At the r2SCAN+rVV10 level, Y2GeTe4 in Imma shows an enthalpy of formation of -1.1 eV/atom. According to r²SCAN, LiSrP in P63/mmc has an electronic dielectric permittivity εel (r2SCAN meta-GGA) of 6.96. At the r2SCAN+U level, VCr2O5 in C2/c, no. 15 shows a largest atom-resolved magnetic moment of 2.37 Bohr magnetons, a Js of 0.03 T and an energy gain of the FM state over the most stable alternative spin configuration of -34 meV per magnetic atom. According to r2SCAN+rVV10, the (10-10) surface plane of TiGeSb2S6 in P6_322, no. 182 has a surface formation energy of 0.2 J m-2.